Calculated properties

At the r2SCAN+rVV10 level, amorphous La-Nb-O (cation ratio La:Nb = 50:50) (remark: a learned potential made the glass; this method failed its lab check; its conductivities tend to be low) shows a Allen-Feldman thermal conductivity at 300 K of 0.697 W/(m K) and a thermal diffusivity at 300 K of 0.321 mm²/s. According to r2SCAN+rVV10, amorphous Sn-Ge-In-Ga-O (cation ratio Sn:Ge:In:Ga = 31:28:22:19) (remark: a learned potential made the glass; this method failed its lab check; its conductivities tend to be low) has a Allen-Feldman thermal conductivity at 300 K of 0.728 W/(m K) and a thermal diffusivity at 300 K of 0.303 mm²/s. According to r2SCAN+rVV10, amorphous gallium-germanium-selenium (8 at.% Ga, 11 at.% Ge and 81 at.% Se) (remark: a learned potential made the glass; this method failed its lab check; its conductivities tend to be low) has a Allen-Feldman thermal conductivity at 300 K of 0.137 W/(m K) and a thermal diffusivity at 300 K of 0.106 mm²/s. According to r2SCAN+rVV10, amorphous Ti-Al-Hf-O (cation ratio Ti:Al:Hf = 42:29:29) (remark: a learned potential made the glass; this method failed its lab check; its conductivities tend to be low) has a Allen-Feldman thermal conductivity at 300 K of 0.996 W/(m K) and a thermal diffusivity at 300 K of 0.390 mm²/s. At the r2SCAN+rVV10 level, amorphous Al78B10Li7Si5 oxide (remark: a learned potential made the glass; this method failed its lab check; its conductivities tend to be low) shows a Allen-Feldman thermal conductivity at 300 K of 1.32 W/(m K) and a thermal diffusivity at 300 K of 0.559 mm²/s. According to r2SCAN+rVV10, amorphous Hf₂₀.₃Al₁₈O₄₉.₃N₁₂.₃ (remark: a learned potential made the glass; this method failed its lab check; its conductivities tend to be low) has a Allen-Feldman thermal conductivity at 300 K of 0.847 W/(m K) and a thermal diffusivity at 300 K of 0.339 mm²/s. According to r2SCAN+rVV10, amorphous La59Nb41 oxide (remark: a learned potential made the glass; this method failed its lab check; its conductivities tend to be low) has a Allen-Feldman thermal conductivity at 300 K of 0.692 W/(m K) and a thermal diffusivity at 300 K of 0.322 mm²/s. According to r2SCAN+rVV10, amorphous Ge31As25Sb13Te31 (remark: a learned potential made the glass; this method failed its lab check; its conductivities tend to be low) has a Allen-Feldman thermal conductivity at 300 K of 0.162 W/(m K) and a thermal diffusivity at 300 K of 0.119 mm²/s.